Simulation summary

crystal & space group & system & theory & remark & result \\
\hline
interstitial H near the interface of amorphous Al2O3 on ZnO(11-20) & - & 1.9 Å deep in the amorphous Al2O3 measured from interface #1, number of bonds: 1 to O for charge +1 e, 1 to Al for charge -1 e & TASK & one site in one model; the same calculation in HSE06 missed its lab check & effective correlation energy U_eff at charge state 0 -4.04 eV \\
dissociation of adsorbed SiH3N(CH3)2 into adsorbed SiH2N(CH3)2 and H on PF3-precovered Ni/Si-terminated NiSi(111) (2.6 PF3/nm²) & - & slab area 1.16 × 10⁻¹⁴ cm² per cell & optB88-vdW//rev-vdW-DF2 & the same calculation in rev-vdW-DF2 missed its lab check on clean surfaces' barriers; the layer rearranges into a higher form than its reference, and a lower one may exist; an adsorbed state may be short-lived; the saddle has no imaginary mode on a rigid slab & activation barrier relative to the adsorbed reactant 0.46 eV \\
the reaction [CH3][N]1[SiH]2[N]([CH3])[C]12[CH3]* → cyclo[C(CH3)(NCH3)N(CH3)SiH]* on Co(0001) & - & - & r²SCAN+rVV10//rev-vdW-DF2 & not checked against measurements & ΔEr (each adsorbed species calculated separately) 1.07 eV \\
β-Si3N4(0001) with 6.0 NH2 and 6.0 NH per nm² & - & band of the rock of NH2 bonded to Hf and Si (mixed with the twist of NH2 bonded to Hf and Si; one mode per cell) at the reacting site after the step N-H* + HfI4 → N-HfI3* + HI, 1.5 nm² cell & r²SCAN+rVV10 & the product may have lower forms; less sure, as it couples to atoms that were held & contribution of the assigned motion to the band 28 % \\
bare (10-10) surface of GaN & - & band of the Ga-N stretch of N bonded to three Ga and Hf (one mode per cell) at the reacting site after the step Hf(NMe2)4 → Hf(NMe2)3* + NMe2*, computational cell 1.0 nm² in area & PBEsol & the product may have lower forms & average bond length for the stretching mode 1.988 Å \\
intermetallic Ni2Al3 & P-3m1 & lanthanum diffusion via vacancies, occupying the Al lattice site, associated with a missing Al atom & r2SCAN & not checked against measurements; the host rearranges differently round the pair and the lone vacancy & impurity–vacancy binding energy (positive if attractive) 3.19 eV \\
crystalline GaAs (F-43m) containing 6.25 Sn_As impurities per hundred As sites (1.4×10²¹ cm⁻³) & - & non-SOC calculation, ordered array of neutral impurities, host at its undoped r2SCAN lattice constants & LAK on r²SCAN geometries & not checked against measurements & L-valley energy relative to the conduction band minimum in the undoped host 0.276 eV; change in L-valley energy upon doping, measured from the conduction band edge -0.029 eV \\
monoclinic HfO2(001) film on an amorphous SiO2 substrate & - & O atom (bonded to 2 Si at 1.67 to 1.71 Å and 1 Hf at 2.79 Å; 5.0 Å from the defect's centre; 1.1 Å into the amorphous SiO2 from the interface) at an O vacancy (charge +2; 2.5 Å into the monoclinic HfO2 from the interface) in a stack & HSE06 ΔSCF & atoms' shifts narrowly missed their lab check; one small model of the interface & O 1s core-level shift relative to the same atom in the defect-free structure 0.91 eV \\
hafnium zirconium oxide (HfZrO4) & Pc & aluminum-on-zirconium substitution, spin state with total moment 1 μB for defect charge 0 and 0 μB for defect charge -1 & HISS & the same atoms are lower as another defect; this method missed its lab check & acceptor ionization energy (1-/0) 1.60 eV; (1-/0) acceptor level below the conduction band 4.90 eV \\
beta-Ga2O3 & C2/m & Be on Ga's site next to F on O's site, in its lowest form at each charge & HSE06 & the supercell may bias an open shell's anisotropy; not checked against measurements & lowest principal elastic dipole moment at charge +1 and EF = Ev (positive sign: defect expands the lattice) -8.8 eV; elastic dipole tensor, middle principal component, q = +1, EF at VBM, positive if the defect expands the lattice -5.2 eV; highest principal component of the elastic dipole tensor, P_max (charge state +1, Fermi level at the valence band maximum, positive for expansion of the host) -2.7 eV \\
isolated Hf adatom at the A-type step (square microfacet) of Ni(111) & - & - & transition-state theory on RPBE & the same calculation in r2SCAN+rVV10 missed its lab check on barriers; the prefactor is assumed, and may be tenfold off; only a scale, as the barrier is under 3 kT & single-path rate of adatom descent at the step via atomic exchange at 400 °C 1.5e+11 s⁻¹ \\
monoclinic HfO2(001) between Ti3AlC(001) electrodes & - & Al atom (bonded to 8 Ti at 2.63 to 2.84 Å and 1 Nb at 2.65 Å; bonded to the added Nb; 0.3 Å into the electrode from the electrode's outer plane) at Nb on Hf's site (2.2 Å into the monoclinic HfO2(001) from the electrode's outer plane) in a stack & r2SCAN & one small model of the interface; the stack's own moments are left out & Bader charge on Al in the ground state -0.71 e \\
silicon-rich a-SiN:H ([H] = 13 at.%, cell composition Si52N56H16) & - & one He atom, at one cell's bottleneck, in a ring of 6 Si and 6 N atoms, centred 1.89 Å from the nearest atom of the undisturbed glass, closest contact He to N 2.14 Å & r²SCAN+rVV10 & not checked against measurements; the glass is a bond-switching model & bottleneck energy of the easiest permeation path through the glass, relative to the permeant in vacuum 1.28 eV; energy barrier for diffusion along the easiest path through the glass (highest point minus lowest-energy site) 1.24 eV; change in the permeation barrier due to zero-point motion 0.08 eV \\
freestanding (001)-oriented monoclinic ZrO2 (P21/c) thin film with a thickness of 6 cation layers & - & unpassivated slab, 2×1 in-plane supercell, 1 Al in place of Zr and 1 H interstitial per 54 Å², dopants in the outermost cation plane & r²SCAN on r²SCAN+rVV10 geometries & the same calculation in r2SCAN+rVV10 missed its lab check; includes a lasting rearrangement of the host & segregation energy relative to the film center (negative = favorable) -1.588 eV per Al \\
deposition of W(s) from WCl5(g) and 5/2 CH3CH(CH3)OH(g), releasing 5/2 CH3C(CH3)O(g) and 5 HCl(g) & - & - & r²SCAN+rVV10//rev-vdW-DF2 & this method missed its lab check, putting depositions too far uphill & electronic energy change of the reaction, ΔE 2.90 eV; free energy of reaction, ΔGr, at 200 °C and a partial pressure of 1 bar for each gas -0.46 eV; free energy of reaction, ΔGr, at 300 °C and a partial pressure of 1 bar for each gas -1.03 eV; free energy of reaction, ΔGr, at 400 °C and a partial pressure of 1 bar for each gas -1.61 eV \\
a-SiOCN (11 at.% H, Si40O40N18C10H14 supercell) & - & reaction Si-N + H2S → Si-SH + H-N of one molecule with one Si-N bond, at one 1.74 Å bond picked for a low transition state, with the attacked Si bonded to 1 O, 1 N and 2 C, and the leaving N to 1 H and 2 Si at angles of 113° and 121° to the bond & PBE0-D3(BJ) on r²SCAN+rVV10 geometries & barely checked against measurements; the glass is a bond-switching model; probably about 0.2 eV too low, to judge by coupled cluster on molecules; the attacked bond doesn't fully break & energy of the transition state with respect to the separated reactants (free molecule and glass) 0.29 eV; Ea (from the molecule's lowest state next to the bond) 0.75 eV \\
indium phosphide (InP) & - & gallium-on-phosphorus substitution, ground-state structure at each charge state q & DD-r²SCAN & the same atoms are lower as another defect; the spin is unsure & principal value of the isotropic elastic dipole tensor, P, for q = +1 and EF = E_VBM (positive = expansive) 5.3 eV \\
anatase TiO2(001) hydroxylated to 4.7 terminal OH groups/nm² & - & Ti atom (in ClHOTi; bonded to O and Cl, and to 2 O of the surface) of the adsorbed product of the step (O)2TiCl2* + H2O → (O)2TiCl(OH)* + HCl (earlier: TiCl4 binds at O-H and loses Cl as HCl, then the grafted group loses Cl as HCl to another O-H), adsorbed at an areal density of 0.78/nm² & r²SCAN ΔSCF on r²SCAN+rVV10 geometries & its lab check passed, but had no case like this; the real surface's full reconstruction is left out; its calibration, in a metal, may not carry over; the product may have lower forms; less sure for a transition metal in a compound & BE(Ti 2p3/2) relative to E_vac of the surface prior to adsorption (single-line experimental calibration) 463.04 eV \\
regular As-As bond + H, near the Al2O3/GaAs(001) interface, As-terminated & - & 1.0 Å below the upper Al2O3/As-terminated GaAs(001) interface (interface 1), in the GaAs & HISS & one site in one model; not checked against measurements & energy change upon passivation, with atoms supplied by or released as H2 molecules and the Fermi energy at the center of the GaAs bandgap (negative when exothermic) 0.24 eV \\
interfacial Ir in the Cu(111)/Si3N4(0001) coincidence interface (beta polymorph of Si3N4) & - & A = 0.50 nm² per solute, coincidence lattice of 9:1 surface meshes, azimuthal rotation 0°, Si3N4 strained by -0.3% and -0.3% & r2SCAN & not checked against measurements; an idealized interface, with no sites tried inside the Si3N4; the conductor would break within itself first; the fracture surfaces are metastable; includes a transfer of charge that parted faces wouldn't have & ΔE_seg (free surface) for a solute moving from a bulk Cu substitutional site onto the Si3N4 fracture surface, negative if bound 1.20 eV \\
near-interface Si dangling bond backed by three O, SiO2 on Si0.75Ge0.25(110) strained to Si & - & 4.3 Å into the amorphous SiO2 from interface 2, total charge 0, reaction: Si• + HCl → Si-Cl + H & HISS & one path at one site in one model; an end point may not be fully relaxed; a higher saddle may be missing; not checked against measurements & apparent activation energy relative to the separated neutral dangling bond and gas-phase HCl 1.64 eV \\
amorphous indium gallium zinc oxide with an atomic ratio of In:Ga:Zn = 3:2:1 & - & O atom (bonded to 3 In and 1 Zn; 2.55 Å from the defect) at an O vacancy holding two H (charge 0; as two H on metals; the missing O was bonded to 2 In and 1 Ga; nearest metals Ga at 2.0 Å, In at 2.0 Å, In at 2.2 Å, Ga at 3.2 Å and Ga at 3.4 Å) & HSE06 on r²SCAN geometries & such values missed their lab check; a learned potential made the glass; the sign means little, as η is near 1 & ¹⁷O quadrupole coupling C_Q (eQV_zz/h) 1.43 MHz \\
a-In-Zn-O (cation ratio In:Zn = 2:1) & - & Zn atom (bonded to 5 O at 1.99 to 2.20 Å), defect-free, melt-quenched sample 7 & LAK on r²SCAN geometries & such values missed their lab check; a learned potential made the glass & ⁶⁷Zn NMR quadrupolar coupling parameter C_Q -21.5 MHz \\
hydroxylated α-cristobalite SiO2(101) (single silanols, 4.9 OH/nm²) & - & surface O atom (bonded to Si, and to Fe of the adsorbate; accepting an H bond from O; 0.5 Å below the adsorbate-free surface's top heavy atom) beside the adsorbed product of the step O-Fe(C5H5)* + O3 → O-Fe(C5H5O3)* (earlier: FeCp2 binds at O-H and loses Cp as CpH), adsorbed at an areal density of 0.61/nm² & r²SCAN on r²SCAN+rVV10 geometries & the product may have lower forms & Bader charge on O in the ground state -1.48 e \\